First-principles data

| crystal | space group | case | theory | remark | surface energy [J/m2] |
|---|---|---|---|---|---|
| trigonal AlSiCN | P3m1 | (11-20) face | r2SCAN | - | 1.29 |
| tetragonal thorium rhodium silicide ThRh2Si2 | I4/mmm | (105) face | r2SCAN | - | 1.69 |
| monoclinic GeC6As2H18Cl4 | P21/c | (110) face | r2SCAN+rVV10 | - | 0.16 |
| cubic Co2FeAl intermetallic | Fm-3m | (110) face | RPBE | - | 2.13 |
| tetragonal Cr4Al intermetallic | I4/m | (100) face | r2SCAN | - | 2.46 |
| tetragonal lithium cadmium gallium telluride LiCd2GaTe4 | I-4 | (103) face | r2SCAN+rVV10 | - | 0.48 |
| monoclinic CdC4HO4N3·2H2O | P21/c | (11-1) face | r2SCAN+rVV10 | - | 0.37 |
| Bi2AsSe | R-3m | (10-17) surface | r2SCAN+rVV10 | perhaps lowered by a distortion | 0.32 |
| HfZn2Al | P4/mmm | (211) surface | PBEsol | - | 2.05 |
| orthorhombic strontium rhodium boride Sr5Rh14B10 | Fmmm | (113) face | r2SCAN | - | 1.72 |
| triclinic barium chromium zirconium oxide Ba24CrZr5O36 | P-1 | (210) face | r2SCAN | - | 0.67 |
| rhombohedral Ca3Pt8Hg intermetallic | R3m | (01-12) face | r2SCAN+rVV10 | - | 1.73 |
| monoclinic Fe4GeAs3 | Pm | (011) face | r2SCAN | - | 1.04 |
| BaMg4Si3 | P4/mmm | (101) surface | PBEsol | - | 0.82 |
| hexagonal ScAl2CON | P63mc | (10-12) face | r2SCAN | may be polar | 2.43 |
| Ag8Mg16Ga7SbTe32 | I-42m | (103) surface | r2SCAN | - | 0.41 |
| tetragonal Ni5GeP | P4/mmm | (100) face, no spin | r2SCAN | - | 1.85 |
| kravtsovite (PdAg2S) | - | (010) face | RPBE | - | 0.34 |
| orthorhombic barium silver telluride BaAg2Te2 | Pnma | (210) face | r2SCAN | - | 0.41 |
| cubic MnPd3Cu4 intermetallic | Im-3m | (321) face | r2SCAN | - | 1.68 |
| orthorhombic RbVO3 (rubidium metavanadate) | Pbcm | (010) face | r2SCAN | - | 0.26 |
| tetragonal Ta4CoBe intermetallic | P4/mcc | (211) face, no spin | r2SCAN | - | 2.80 |
| LiRhIn2 | Fm-3m | (111) surface | r2SCAN | - | 0.91 |
| monoclinic silver gold oxide AgAuO2 | P21/c | (100) face | r2SCAN | - | 1.04 |